[r²SCAN+rVV10] WC(10-10)/rhombohedral CuAlO2(01-12) (remark: this method failed a lab check: work of separation): interfacial work of separation = 1.86 J/m2